1. monoclinic W3S5Se (#8), sheet, 1L: r2SCAN+D3(BJ) mean electron mass 0.31 m_e
2. tetragonal ordered Ga0.5Al0.5P (#115): DFT (PBE) volume 20.9 Å³/atom
3. rock-salt ZrN (Fm-3m): revPBE density of states within about 0.4 eV of the Fermi level 0.309 states/eV per atom
4. monoclinic Ga2O3, (100) facet, film thickness 18.2 Å: DFT (PBE) mean distance to the nearest neighbour 1.888 Å, distance between the film's outermost nuclei 16.29 Å, shortest distance between two atoms 1.849 Å
5. InBi (P4/nmm), (100) surface, 7.3 Å film: DFT (PBE) (remark: doubtful: it includes the strain energy of another functional's geometry) surface energy 0.33 J/m2
6. cubic Na (#223), (001) facet, film thickness 7.5 Å: PW91 work function 2.58 eV; vs experiment: Na (phase not stated): work function 2.75 eV (polycrystal or average over low-index faces)
7. trigonal VMoN2 (#164): DFT (r2SCAN) volume 9.3 Å³/atom
8. cubic La2MnGa6 (#225): MACE-MPA-0 (machine-learned potential) lowest optical phonon at the zone centre (negative if imaginary) 73.11 cm⁻¹
9. rhombohedral GeSb2Se4 (#160), sheet, 1L: DFT-LDA cleavage energy 0.44 J/m2
10. tetragonal Y2Si3N4O3 (#113), (100) facet, film thickness 3.8 Å: DFT (PBE) electron affinity 2.49 eV
11. Sn5Si9 (Cm), Bi substituting for Sn (site 3 of 5), 1 in 15: DFT (PBE) density of states within about 0.4 eV of the Fermi level 0.124 states/eV per atom
12. orthorhombic RuTe2, (100) facet, film thickness 8.0 Å: DFT (PBE) work function 4.61 eV
13. TiNb3Al2C2 (P3m1), neutral C vacancy (next to 3 Nb and 3 Ti), 32-atom cell, from the pure elements: PET-OMat-S (machine-learned potential) defect formation energy 2.94 eV
14. tetragonal HfZrSi2O8 (#119), Fe at the Si position (Fe(Si)) (site 2 of 2), with 25% iron: LAK net spin moment of the cell 4 μB, largest spin moment on one atom 3.365 μB
15. monoclinic ordered In0.75Al0.25As (#8): DFT-LDA volume 25.9 Å³/atom
16. Sc3Zn2InO8 (Cm), neutral Zn vacancy (site 1 of 2), 28-atom cell: DFT (PBEsol) net spin moment of the cell 2 μB, largest spin moment on one atom 0.474 μB